Computed values

1. Al(CH3)F* on Al/Ni-terminated NiAl(110): rev-vdW-DF2 shortest bond from adsorbate Al to surface Ni 2.46 Å, shortest bond from adsorbate Al to surface Al 2.75 Å, shortest bond from adsorbate F to surface Al 1.93 Å, Al-C bond length within the adsorbate 1.95 Å, C-H bond length within the adsorbate 1.10 Å, Al-F bond length within the adsorbate 1.82 Å